First-principles data

Compound, Space group, Method, Result
Ga2 Mn3 O8, No. 12, r²SCAN+SOC, magnetic anisotropy constant 1.53 MJ/m³; magnetic anisotropy energy 0.45 meV per magnetic atom
Ag1 Au4 Pd3, No. 12, r2SCAN, mean Bader charge (Pd) 0.01 e; mean Bader charge (Ag) 0.18 e; mean Bader charge (Au) -0.05 e
NbFeGe, P-62m, r2SCAN, largest spin moment within a sphere 2.46 μB
C16H14Br2N2, P21/c, r²SCAN+rVV10, mean Bader basin volume (C) 10.1 Å³; mean Bader basin volume (H) 6.1 Å³; mean Bader basin volume (N) 16.4 Å³; mean Bader basin volume (Br) 36.8 Å³
Cs1 F5 Pd2, No. 74, r2SCAN, net moment 0.00 μB per atom
AgSnF6, P-1, r2SCAN, largest spin moment within a sphere 0.62 μB
C2H6N2S, No. 2, r²SCAN+rVV10, electron mass (at 10° from the normal to the ab plane) 1.6 m_e; electron mass (at 10° from [1−10]) 3.6 m_e; electron mass (at 2° from [110]) 14 m_e
Ag1 As2 O6, No. 12, r2SCAN, volume 11.0 Å³ per atom
C2 Sb1 Se1 Ti4, No. 187, r2SCAN, permittivity at 633 nm (ε1) -2.5; permittivity at 633 nm (ε2) 17
Eu2CdAs2, Cmc21, r²SCAN+rVV10, sunlight absorbed by an opaque piece 67 %; daylight through a 10 nm film 49 %; width of hyperbolic range 0.00 eV; mean interband ε2 from 800 to 2500 nm 7.3
Cd1 F6 K3, No. 14, r2SCAN, net moment 0.10 μB per atom
Au1 Co2 Zr6, No. 71, r2SCAN, calculated band gap with spin-orbit coupling 0.00 eV